DFT results

With r2SCAN meta-GGA, we obtain for molybdenum (110) surface (bcc) with one chemisorbed or physisorbed silicon atom per cell (112 Å² surface supercell) a mean interatomic distance of bonded Mo–Si pairs linking added atoms and substrate of 2.60 Å.

With HSE06 (partly with r2SCAN force constants) + T-matrix and Boltzmann transport, we obtain for La on the Si site in beta-SiC (1 × 10²⁰ cm⁻³ neutral defects, each with 1 unpaired spin) (remark: the same calculation in r2SCAN missed its lab check; leaves out scattering by the defect's spin or reorientation; from a small supercell, whose images affect the defect strongly) a mean phonon-defect scattering rate τ⁻¹ at a frequency of 2 THz of 22 ns⁻¹, a mean phonon-defect scattering rate τ⁻¹ at a frequency of 3 THz of 140 ns⁻¹, a mean phonon-defect scattering rate τ⁻¹ at a frequency of 4 THz of 150 ns⁻¹, a mean phonon-defect scattering rate τ⁻¹ at a frequency of 6 THz of 67 ns⁻¹, a mean phonon-defect scattering rate τ⁻¹ at a frequency of 8 THz of 110 ns⁻¹ and a mean phonon-defect scattering rate τ⁻¹ at a frequency of 12 THz of 90 ns⁻¹.